Ca2BN2Cl [R-3m] was studied in r2SCAN meta-GGA, where its theoretical density equals 2.44 g/cm³, its decomposition energy ΔE_d (compound minus competing phases) equals -48 meV per atom and its cohesive energy per atom equals 5.29 eV/atom. Experimentally, Ca2BN2Cl (orthorhombic) has a density of 2.5 g/cm³ (from X-ray cell).